Simulation summary

Task: estimate the HISS result for cubic Ti₃GaN (space group Pm3̄m).
Answer: mean atomic volume 13 Å^3/atom

Q: What does hybrid DFT (HSE06) give for K2InCl5 (space group C2)?
A: The computed band gap is 5.0 eV.

Task: estimate the DFT-PBEsol result for hexagonal Fe₃PbSi₂ (space group P6̄m2).
Answer: mean atomic volume 15 Å^3/atom

Q: What does MACE-MPA-0 (machine-learned potential) give for C3Si5 (space group R3m) (remark: without LO-TO splitting)?
A: The highest Γ-point phonon frequency is 776 cm-1.

Q: What does MACE-MPA-0 (machine-learned potential) give for cubic Zr₃Te (space group Pm3̄m) (remark: without LO-TO splitting)?
A: The highest Γ-point phonon frequency is 163 cm-1.

Task: estimate the DFT (r2SCAN) result for KAg2VO4 (space group I-42m) (remark: doubtful).
Answer: CBM effective mass 1.18 mₑ

Task: estimate the PET-OMAD-S (machine-learned potential) result for In4P2AsSb (space group P3m1) (-2% biaxial strain in the (0001) plane).
Answer: mean atomic volume 27 Å^3/atom

Q: What does r²SCAN+D3(BJ) give for orthorhombic CN₂OS₂ (space group P2₁2₁2₁) (at a pressure of 4 GPa)?
A: The volume strain ε_V is -17.82 %.

Q: What does PET-OMat-S (machine-learned potential) give for orthorhombic La₂Ir₂Ni (space group Immm) (remark: without LO-TO splitting)?
A: The highest Γ-point phonon frequency is 225 cm-1.

Task: estimate the DFT-PBEsol result for monoclinic ordered MgSb₁.₅As₀.₅ (space group C2).
Answer: softest optical mode frequency at q = 0 (negative if unstable) 52.63 cm-1

Q: What does SevenNet-0 (machine-learned potential) give for cubic Rb₂NaIrO₆ (space group Fm3̄m)?
A: The polycrystalline shear modulus in the Voigt-Reuss-Hill approximation is 17.31 GPa, the Hill-averaged Young's modulus is 45.14 GPa, the elastic stiffness c11 is 61.37 GPa, the elastic stiffness c12 is 26.89 GPa, the elastic stiffness c44 is 17.36 GPa and the Poisson's ratio (Voigt–Reuss–Hill average) is 0.304.

Q: What does hybrid DFT (HSE06) give for HfGe (space group Cmcm)?
A: The softest optical mode frequency at q = 0 (negative if unstable) is 81.94 cm-1.

Q: What does DFT-PBEsol give for monoclinic Fr₂Na₃Br₄Cl (space group C2/m)?
A: The bulk modulus B_0 is 17 GPa.

Q: What does PET-OMat-S (machine-learned potential) give for tetragonal ZnCo₃Al₂ (space group P4/mmm)?
A: The mean atomic volume is 12 Å^3/atom.

Task: estimate the DFT-PBEsol result for chalcopyrite cadmium germanium diarsenide (+3% uniaxial deformation along [110], cell otherwise fixed).
Answer: softest optical mode frequency at q = 0 (negative if unstable) 44.29 cm-1

Q: What does PET-MAD-S 1.6 (machine-learned potential) give for Ba3RaPd2O6 (space group C2)?
A: The polycrystalline shear modulus in the Voigt-Reuss-Hill approximation is 44.62 GPa, the Hill-averaged Young's modulus is 115.0 GPa, the highest zone-center phonon frequency of the computed cell is 564.4 cm-1, the Poisson's ratio (Voigt–Reuss–Hill average) is 0.289, the longitudinal sound velocity v_l (polycrystalline) is 4.511 km s⁻¹ and the isotropic aggregate V_S is 2.457 km s⁻¹.